Simulation summary

* Si2N2O (Cmc21), Al on Si's site next to Al on Si's site, charge +1, spin 3/2, about C1 symmetry, nucleus: N with 2 Si at 1.77 Å and 1 Al at 1.90 Å, 2.88 Å from the atom with the most spin: hybrid DFT (HSE06) l = 1 component of the spin population in the atom's PAW sphere 0.498 electrons
* bixbyite Y2O3, Ca(Y)–N(O), charge +2, spin 1, on the Y site with 6 O at a mean 2.28 Å, about C1 symmetry, nucleus: O with 4 Y at 2.28 to 2.31 Å, 2.89 Å from the atom with the most spin: hybrid DFT (HSE06) l = 1 component of the spin population in the atom's PAW sphere 0.021 electrons
* rutile (TiO2), point defect Pd(Ti), charge -2, spin 1, about D2h symmetry, nucleus: O with 2 Ti at 1.86 Å and 1 Pd at 2.16 Å, 2.16 Å from the atom with the most spin, mean of 4 alike: hybrid DFT (HSE06) l = 1 component of the spin population in the atom's PAW sphere 0.066 electrons
* monoclinic HfO2 (P21/c), Os on Hf's site, charge +3, spin 1/2, about C1 symmetry, nucleus: O with 1 Os at 1.94 Å and 3 Hf at 2.27 to 2.43 Å, 1.94 Å from the atom with the most spin: hybrid DFT (HSE06) l = 1 component of the spin population in the atom's PAW sphere 0.058 electrons
* monoclinic ZrO2, Si(Zr)–V(O), charge +1, spin 1/2, on the O site with 3 Zr at a mean 2.09 Å, about C1 symmetry, nucleus: O with 1 Si at 1.70 Å and 3 Zr at 2.22 to 2.64 Å, 3.85 Å from the atom with the most spin: hybrid DFT (HSE06) (remark: this charge is never the stable one) l = 1 component of the spin population in the atom's PAW sphere 0.012 electrons
* h-BN (P63/mmc), N on B's site next to interstitial H, at the measured lattice, charge -2, spin 1/2, about C1 symmetry, nucleus: N with 3 B at 1.42 to 1.53 Å, 2.49 Å from the atom with the most spin: hybrid DFT (HSE06) l = 1 component of the spin population in the atom's PAW sphere 0.011 electrons
* α-Al2O3 (R-3c), N on O's site next to interstitial Cu, charge +2, spin 1, about C1 symmetry, nucleus: O with 4 Al at 1.90 to 2.08 Å and 1 Cu at 2.01 Å, 2.01 Å from the atom with the most spin: hybrid DFT (HSE06) l = 1 component of the spin population in the atom's PAW sphere 0.040 electrons
* A-type La2O3, Si(La)–V(La), charge -1, spin 1/2, about C1 symmetry, nucleus: O with 1 O at 2.40 Å and 4 La at 2.48 to 3.04 Å, with the most spin: hybrid DFT (HSE06) (remark: this charge is never the stable one) l = 1 component of the spin population in the atom's PAW sphere 0.610 electrons
* beta-Ga2O3 (C2/m), Fe on Ga's site next to Zn on Ga's site, charge -1, spin 5/2, on the Ga site with 4 O at a mean 1.84 Å and the Ga site with 6 O at a mean 2.00 Å, about C1 symmetry, nucleus: O with 2 Ga at 1.84 to 1.94 Å and 1 Fe at 1.97 Å, 1.97 Å from the atom with the most spin: hybrid DFT (HSE06) l = 1 component of the spin population in the atom's PAW sphere 0.100 electrons
* w-AlN, Mg(Al)–Zn(Al), charge -1, spin 1/2, about Cs symmetry, nucleus: N with 2 Al at 1.86 Å, 1 Mg at 2.05 Å and 1 Zn at 2.11 Å, with the most spin: hybrid DFT (HSE06) l = 1 component of the spin population in the atom's PAW sphere 0.424 electrons
* HfZrO4 (Pc), Mg on Hf's site next to W on Hf's site, polar orthorhombic phase, Hf and Zr in alternate (001) planes, charge +1, spin 1/2, about C1 symmetry, nucleus: O with 2 Hf at 2.02 to 2.20 Å and 1 Zr at 2.16 Å, 2.64 Å from the atom with the most spin: hybrid DFT (HSE06) l = 1 component of the spin population in the atom's PAW sphere 0.048 electrons
* rutile SnO2 (P42/mnm), point defect Ni(Sn), charge -2, spin 1, about D2h symmetry, nucleus: O with 2 Sn at 2.01 Å and 1 Ni at 2.08 Å, 2.08 Å from the atom with the most spin, mean of 2 alike: hybrid DFT (HSE06) l = 1 component of the spin population in the atom's PAW sphere 0.020 electrons
* α-quartz SiO2 (P3221), Hf(Si)–Hf(Si), charge -1, spin 1/2, about C1 symmetry, nucleus: O with 1 Si at 1.59 Å and 1 Hf at 1.96 Å, 4.62 Å from the atom with the most spin: hybrid DFT (HSE06) l = 1 component of the spin population in the atom's PAW sphere 0.014 electrons
* tetragonal TiSrO3, substitutional vanadium impurity at the Ti site, charge -1, spin 1, about C1 symmetry, nucleus: O with 1 Ti at 1.88 Å, 1 V at 1.99 Å and 3 Sr at 2.66 to 2.76 Å, 1.99 Å from the atom with the most spin, mean of 2 alike: hybrid DFT (HSE06) (remark: some of the distortion may be the host's own) l = 1 component of the spin population in the atom's PAW sphere -0.010 electrons
* wurtzite GaN (P63mc), Pt on Ga's site, charge +1, spin 1, about Cs symmetry, nucleus: N with 3 Ga at 1.94 to 1.99 Å and 1 Pt at 2.03 Å, 2.03 Å from the atom with the most spin, mean of 2 alike: hybrid DFT (HSE06) (remark: the ground state is unsure) l = 1 component of the spin population in the atom's PAW sphere 0.161 electrons
* beta-Si3N4 (P63/m), point defect Tc(Si), charge +2, spin 1/2, about Cs symmetry, nucleus: N with 2 Si at 1.79 Å and 1 Tc at 1.85 Å, 1.85 Å from the atom with the most spin: hybrid DFT (HSE06) l = 1 component of the spin population in the atom's PAW sphere 0.133 electrons